1. triclinic BeHf4Zr2Cl12 (space group P1, #1): r2SCAN+rVV10 density 5.12 g/cm³, ΔE vs. competing phases -32 meV/atom, cohesive energy 4.95 eV/atom
2. monoclinic BiMg8RhSn14O40 (space group Pm, #6): HSE06 net magnetization 0.00 μB per atom
3. tetragonal Y6GeV5O24 (space group I-4m2, #119): r2SCAN+U (remark: the magnetic order is undecided) net magnetization 0.03 μB per atom
4. rhombohedral NiHf(BO3)2 (space group R-3, #148), bands: r2scan: r²SCAN frontier d-electron bandwidth W 0.45 eV, largest hopping integral in the frontier d bands 0.037 eV, spread of the on-site energies of the frontier d orbitals 0.00 eV
5. monoclinic Sr2CeRuO6 (space group P2_1/c, #14): r²SCAN bulk modulus B 146 GPa
6. cubic Sr2Ta2O7 (space group Fd-3m, #227), face: (0 0 1): r²SCAN (001) surface energy (lowest-energy termination) 1.09 J/m2
7. orthorhombic Fr3SbTe3 (space group Pnma, #62): HSE06 computed bandgap 2.23 eV
8. monoclinic Tl2Zn5Te6 (space group Pm, #6): r2SCAN+rVV10 atomic volume 29.4 Å³/atom
9. Sc2V3Si4 (space group Pnma): r²SCAN shear modulus 110 GPa, Young's modulus E 266 GPa
10. cubic CsAt(110) surface (space group Pm-3m, #221): band alignment in G0W0 (on r2SCAN's bands) IP (G0W0, most stable surface) 6.60 eV, one-shot GW electron affinity at the most stable facet 1.44 eV
11. rhombohedral Sn3Sb4 (space group R-3m, #166): r2SCAN+rVV10 shear modulus 27 GPa, Young's modulus E 68 GPa
12. CaMgSiO4 olivine: HSE06 computed Eg (direct) 6.53 eV